{"formula": "Pd3Y2", "sg": "Cmce, no. 64", "xc": "r2SCAN", "Y 4d orbital occupancy per atom": 1.9, "band center ε_4d − E_F of occupied Y states [eV]": -2.47, "Pd 4d orbital occupancy per atom": 9.3, "band center ε_4d − E_F of occupied Pd states [eV]": -3.29}
{"formula": "MnAt2O6", "sg": "P21, no. 4", "xc": "r²SCAN+U", "net magnetization [μB per atom]": 0.0}
{"formula": "Ga2AuHf", "sg": "P4/mmm, no. 123", "xc": "r2SCAN", "remark": "metallic, and in good metals electrons carry most of the heat", "bulk/shear modulus ratio": 2.55, "longitudinal wave velocity [km s⁻¹]": 4.02, "transverse acoustic velocity [km s⁻¹]": 2.04, "mean sound speed [km s⁻¹]": 2.29, "Debye characteristic temperature [K]": 264, "lower limit of lattice thermal conductivity [W/m-K]": 0.68}
{"formula": "Tc2Li14N9", "sg": "P-3, no. 147", "xc": "r2SCAN", "formation energy per atom [eV/atom]": -0.7}